DFT results

At the transition-state theory on ωB97M-V//r²SCAN+rVV10 level, the reaction O-H* + HfCl4 → O-HfCl3* + HCl at a full inhibitor layer of (dimethylamino)trimethylsilane (bound by SiMe3(NMe2) + H* → SiC3H9* + C2H7N; 3.4 per nm²), less one molecule per cell, on amorphous TiO2 with 4.1 OH per nm² (1.46 nm² cell, gas at 10 Pa) (remark: not checked against measurements; one patch of a glass that a learned potential made; with estimated vibrations) shows a Arrhenius activation energy of the reaction from the adsorbed state (250 °C) of 1.08 eV, a log10 of the rate constant of the reaction from the adsorbed state in s⁻¹ (250 °C) of 2.7, a log10 of the reverse rate constant in s⁻¹ (250 °C) of 9.5 and a log10 of the reaction probability per collision (250 °C) of 0.0.
At the ωB97M-V//ωB97X-D3(BJ) level, gaseous Si(CF3)2 (name: bis(trifluoromethyl)silicon) shows an adiabatic electron affinity of 2.27 eV.
At the rev-vdW-DF2 level, RuCp2 adsorbed on Ru(0001) precovered with 10.1 O per nm² (1.59 nm² cell) (remark: includes a transfer of charge that depends on the cell, and is probably overstated) shows a net Bader charge on the adsorbate of 0.42 e, a work function change on adsorption of -1.28 eV and a highest harmonic wavenumber of the adsorbate of 3157 cm-1.
At the r²SCAN level, an O atom (bonded to 2 In and 2 Ga; 3.79 Å from the defect) at interstitial H (charge -1; as a hydroxyl; nearest metals Ga at 2.4 Å, Ga at 2.5 Å, Ga at 2.9 Å, In at 3.1 Å and Ga at 3.3 Å) in amorphous In-Ga-Zn oxide (In:Ga:Zn = 1:4:1) (remark: not checked against measurements; a learned potential made the glass; metals trap two of the electrons, and in HSE06 such forms are almost never as stable as charge +1; without the cell's charged background, about 0.2 eV higher per unit of positive charge; with the core hole its sign may differ) shows an initial-state O 1s binding-energy shift (relative to its element's mean in the defect-free film) of -0.28 eV and an initial-state O 1s binding-energy shift (relative to the same atom without the defect) of -0.20 eV.
According to r²SCAN, the Σ51 (772)[1-10] symmetric tilt grain boundary in bcc Ta (remark: not checked against measurements; may depend on the cell's size) has a work of separation of 4.27 J/m².
According to r²SCAN+rVV10, the reaction Ru(EtCp)2 → C14H17Ru* + H* (by C-H scission; Ru(EtCp)2 = bis(ethylcyclopentadienyl)ruthenium) at a full inhibitor layer of 2,2,6,6-tetramethyl-3,5-heptanedione (enol) (bound by Hthd → C11H19O2* + ½ H2; 1.3 per nm²), less one molecule per cell, on bare Cu(111) surface (1.48 nm² cell) (remark: an unconfirmed saddle; the inhibitors move aside, over an unknown barrier) has a Bader charge of the reacting Cu atom at the transition state of 0.17 e, a Bader charge of the reacting C atom at the transition state of -0.34 e and a Bader charge of the reacting H atom at the transition state of -0.14 e.
At the HSE06 ΔSCF on r²SCAN+rVV10 geometries level, a C atom (bonded to H and 2 C) of intact adsorbed hexafluoroacetylacetone (enol) on hydroxylated (-111) surface of monoclinic HfO₂ with 2.3 terminal and 2.3 bridging OH groups per nm² (coverage 0.76 per nm²) (remark: its lab check passed, but had no case like this; at best metastable, as a reacted form is lower; a bond of the surface opens) shows a core-level C 1s binding energy (from the vacuum level of the adsorbate-free surface, calibrated to one measured line) of 289.72 eV.
At the a collision-limit estimate on ωB97M(2)//PBE0-D3(BJ) level, the gas-phase reaction AsBr2 → AsBr + Br (remark: not checked against measurements) shows a log10 of an upper bound on the high-pressure rate constant in s⁻¹ (200 °C) of -12.1, a log10 of an upper bound on the high-pressure rate constant in s⁻¹ (300 °C) of -7.3 and a log10 of an upper bound on the high-pressure rate constant in s⁻¹ (400 °C) of -3.9.
At the scalar-relativistic r²SCAN level, the O + Cr system (two neutral atoms in free space) (lowest electronic state found) shows an energy of the next electron configuration found above the lowest (0.125 Å apart) of 0.34 eV, an energy of the next electron configuration found above the lowest (0.15 Å apart) of 0.32 eV, an energy of the next electron configuration found above the lowest (0.2 Å apart) of 0.19 eV, an energy of the next electron configuration found above the lowest (0.25 Å apart) of 0.71 eV, an energy of the next electron configuration found above the lowest (0.3 Å apart) of 0.86 eV and an energy of the next electron configuration found above the lowest (0.35 Å apart) of 0.73 eV.
At the PW6B95-D3(BJ)//ωB97X-D3(BJ) level, the gas-phase formation of Si(CH₃)(OCH₃)₃ and Al(CH₃O)(CH₃)₂ from Si(OCH₃)₄ and Al(CH₃)₃ via ligand exchange (remark: not checked against measurements) shows an activation enthalpy at 298 K (from separated reactants, singlet path) of 13.9 kJ/mol.
According to B3LYP-D4/C-PCM, the aqueous reaction Si(NH₂)₃-NH₂ + F⁻ (Si–N cleavage, SiN_x cluster model) (3 further explicit waters, etchant at 1 mol/L, associative path) (remark: this method missed its lab check; ωB97M-V's Si-N barriers are far below those from measured etch rates) has a Gibbs energy rise at 25 °C (between the two points that set ωB97M-V's barrier) of 83.3 kJ/mol.
According to ωB97M-V//r²SCAN+rVV10, the reaction N-H* + TiBr4 → N-TiBr3* + HBr on a-Si₃N₄ slab terminated by NH₂ (4.3 nm⁻²) and NH (4.3 nm⁻²) (1.16 nm² cell) (remark: r2SCAN+rVV10 missed its lab check on barriers; includes a surface proton's move; its edge-sharing tetrahedra may be unusually reactive; one patch of a glass that a learned potential made; the saddle may be that of another motion; the slab has a lower form) has an activation barrier (from the adsorbed state) of 1.49 eV.